Computed values

When Y2CoAl4Ge2 in I4/mmm is calculated with r²SCAN, the magnitude of C_Q(Ge) is 9.42 MHz and the frequency of the uppermost Ge NQR line is 1.57 MHz. When the Pt-In-Sn compound Pt4InSn12 in Im-3 is calculated with r²SCAN (remark: metallic, and in good metals electrons carry most of the heat), the K/G is 4.92, the speed of longitudinal sound waves is 3.39 km/s, the transverse elastic wave velocity v_t is 1.35 km/s, the mean sound velocity v_m is 1.53 km/s, the Debye temperature T_D is 156 K and the κ_min is 0.39 W/(m K). When calcium tin selenide (CaSn3Se4) in Pm is calculated with r²SCAN+rVV10, the m_e* along b is 0.15 m_e, the electron effective mass at 2° from the a axis is 0.19 m_e and the m_e* at 2° from the ab-plane normal is 0.32 m_e. When the Ca-La-Cu compound CaLaCu10 in Pmmm is calculated with r²SCAN, the heat of formation is -0.13 eV/atom. When Cu2CdSiTeS3 in Cm is calculated with r²SCAN, the r²SCAN energy gap without spin-orbit interaction is 1.02 eV. We ran r²SCAN+U on yttrium manganese chromium oxide (Y2MnCrO6) in P21/c (remark: elastically unstable) and found that its C46 is -10.6 GPa. When zirconium ruthenium iridium boride (ZrRu2IrB) in P4/mmm is calculated with r²SCAN, the B 2p orbital occupancy per atom is 2.5 and the occupied B 2p band centre relative to E_F is -5.06 eV. When the La-Zn compound La2Zn in Pnma is calculated with r²SCAN, the plasma frequency ω_p is 1.70 eV, the root-mean-square Fermi velocity is 2.30 ×10⁵ m/s, the bulk resistivity × electron mean free path is 42.2 ×10⁻¹⁶ Ω m², the minimum plasma energy ħω_p is 1.63 eV, the largest principal value of ω_p is 1.79 eV and the ρ_0λ along the best axis is 39.2 ×10⁻¹⁶ Ω m². When cesium lanthanum zirconium selenide (Cs2La2ZrSe6) in C2/m is calculated with r²SCAN+rVV10 shifted to the HSE06 gap, the long-wavelength limit of the optical refractive index n_∞ is 2.32, the ε_∞ is 5.39, the 589 nm refractive index is 2.54, the long-wavelength Δn is 0.170, the Δn(589 nm) is 0.266 and the energy at which direct absorption first reaches 1 per micrometre is 2.95 eV. We ran r²SCAN on lanthanum technetium silicide (LaTcSi) in P4/nmm and found that its C_abs/V of a small sphere in water (400–700 nm) is 14 μm²/μm³ and its C_abs/V of a small sphere in water (700–1350 nm) is 6.5 μm²/μm³. We ran r²SCAN+rVV10 on barium silver thorium bromide (BaAg2ThBr8) in P-1 and found that its d_NN(Ag–Br) is 2.60 Å, its d_NN(Th–Br) is 2.82 Å and its d_NN(Ba–Br) is 3.18 Å. When Pu3BrCl7 in P3m1 is calculated with r²SCAN+rVV10, the magnetic moment per atom is 1.45 Bohr magnetons per atom. We ran r²SCAN on K3VO(CO3)(O2)2 in Cm and found that its band gap pressure coefficient is 14.3 meV/GPa, its computed band gap volume deformation potential is -0.44 eV, its computed volume deformation potential of the minimum direct band gap is -0.61 eV and its inverse volume compressibility is 31.1 GPa. We ran r²SCAN on the Ba-Pt-Cu-Ga compound BaPtCuGa in R3m and found that its PDOS(E_F) of barium 5d orbitals per eV per atom of Ba is 0.55, its PDOS(E_F) of platinum 5d orbitals per eV per atom of Pt is 0.29, its PDOS(E_F) of copper 3d orbitals per eV per atom of Cu is 0.12, its PDOS(E_F) of gallium 4s orbitals per eV per atom of Ga is 0.046 and its PDOS(E_F) of gallium 4p orbitals per eV per atom of Ga is 0.78. When CoHC5O4 in C2/m is calculated with r²SCAN, the m_e* at 2° from the ab-plane normal is 1.3 m_e, the m_e* along b is 1.4 m_e and the electron effective mass at 2° from the a axis is 1.8 m_e. When LaNi2Cu9 in I41/amd is calculated with r²SCAN, the d_NN(Ni–Cu) is 2.40 Å and the d_NN(La–Cu) is 3.13 Å. When Cs5As2Cl2 in Cmce is calculated with r²SCAN+rVV10, the Cs 5p orbital occupancy per atom is 6.0, the occupied Cs 5p band centre relative to the VBM is -9.91 eV, the As 4s orbital occupancy per atom is 1.7, the occupied As 4s band centre relative to the VBM is -9.78 eV, the As 4p orbital occupancy per atom is 4.2 and the occupied As 4p band centre relative to the VBM is -1.60 eV. We ran r²SCAN on the Zr-Ti-Co compound ZrTi2Co3 in P4/mmm and found that its heat of formation is -0.35 eV/atom. We ran r²SCAN shifted to the HSE06 gap on Ca4TiSn3Si4O20 in P-1 and found that its energy at which direct absorption first reaches 1 per micrometre is 5.43 eV, its computed onset energy in excess of the band gap E_g is 0.28 eV, its energy at which direct absorption first reaches 10 per micrometre is 5.59 eV, its optical absorption coefficient for vertical transitions at a wavelength of 589 nm is 0.00 per μm and its maximum theoretical PV efficiency for a 0.5-micrometer-thick absorber (direct absorption only) is 0.0 %. When Ni2CuGa2 in P4/mbm is calculated with r²SCAN, the EFG tensor eigenvalue V_zz for Ni is 0.66 ×10²¹ V/m², the η of the EFG at Ni is 0.92, the magnitude of C_Q(Ni) is 2.59 MHz, the frequency of the uppermost Ni NQR line is 1.47 MHz, the EFG tensor eigenvalue V_zz for Cu is 1.86 ×10²¹ V/m² and the η of the EFG at Cu is 0.00. When francium thorium bromide (Fr2ThBr6) in Fm-3m is calculated with r²SCAN+rVV10, the convex hull distance ΔE_hull is 0.0 meV atom⁻¹, the ρ is 5.48 g cm⁻³ and the ΔE_f with SOC is -2.063 eV/atom. We ran r²SCAN on Y2Zr2O5S2 in I4/mmm and found that its electron band mass is 0.80 m_e. When the Cr-Rh-Ir compound CrRh6Ir in P4/mmm is calculated with r²SCAN, the C11 is 513 GPa, the C12 is 110 GPa, the C13 is 184 GPa, the C33 is 427 GPa, the C44 is 198 GPa and the C66 is 118 GPa. We ran r²SCAN on the Pt-In-Ga compound Pt12In3Ga in P4/mmm and found that its unscreened plasma energy of the conduction electrons is 4.19 eV, its unscreened plasma energy (minimum over polarisation directions) is 3.64 eV, its energy of the lowest plasmon mode is 22.73 eV, its solar-weighted absorptance of an optically thick sample is 39 %, its daylight transmission at 10 nm thickness is 11 % and its bandwidth of hyperbolic dispersion is 0.00 eV. When Tm3Cu4Si4 in Immm is calculated with r²SCAN, the nearest-neighbour Si–Si distance is 2.40 Å, the d_NN(Cu–Si) is 2.42 Å, the d_NN(Tm–Si) is 2.88 Å and the d_NN(Tm–Cu) is 2.90 Å. We ran HSE on tetragonal perovskite KCrF3 and found that its computed E_g^dir is 3.53 eV. When rubidium titanium bromide (RbTiBr3) in P-1 is calculated with r²SCAN+U+rVV10, the C44 is 10.7 GPa, the C55 is 2.9 GPa, the C66 is 3.4 GPa, the C14 is 1.0 GPa, the C15 is -4.3 GPa and the C16 is -5.4 GPa. We ran r²SCAN on Sr2HfSnO6 in Fm-3m and found that its compression modulus is 172 GPa. When yttrium vanadium zinc nitride (Y2VZnN) in P4/mmm is calculated with r²SCAN, the compression modulus is 103 GPa. When CsYGe2Cl8 in P-1 is calculated with r²SCAN+rVV10, the electron effective mass at 12° from the a axis is 0.50 m_e, the effective electron mass at 3° to the [111] direction is 2.3 m_e and the effective electron mass at 7° to the [01−1] direction is 10 m_e. When rubidium palladium iodide (Rb2PdI4) in P4/mmm is calculated with r²SCAN+rVV10, the d_NN(Pd–I) is 2.64 Å and the d_NN(Rb–I) is 3.71 Å. We ran r²SCAN+rVV10 on TaNbCSe2 in P3m1 and found that its optical dielectric constant (real part, 633 nm) is 8.0 and its ε″(633 nm) is 8.4.